DFT results

[HSE06] Tm2TeO6 (P42/mnm) (remark: 4f levels left out): calculated direct band gap = 4.69 eV, calculated electronic band gap Eg with SOC included = 4.69 eV
[r2SCAN+D4] As2Se3 (R-3m), (0001) surface: ionization energy = 5.40 eV
[Ziman's formula (on r2SCAN's electron-phonon coupling, with PBEsol's spin-orbit correction)] intermetallic YbPb (P4/mmm): temperature coefficient of the phonon-limited resistivity at 300 K (r2SCAN, with any spin-orbit correction) = 0.338 % per K
[r2SCAN] MgWIr2 (P4/mmm): formation energy from the elements = -0.38 eV/atom